- bare Co(0001), surface Co atom (bonded to H and 9 Co, and to Si of the adsorbate; 0.1 Å above the adsorbate-free surface's top heavy atom; one of 2 alike) beside the adsorbed product of the step SiH3(NiPr2) → SiH3* + NiPr2*, coverage 1.19 per nm²: r2SCAN ΔSCF on r2SCAN+rVV10 geometries (remark: its lab check passed, but had no case like this; its calibration, in a metal, may not carry over; the product may have lower forms; about the mean of a spin-split line) Co 2p3/2 core-level binding energy relative to E_F (calibrated against one experimental peak) 778.39 eV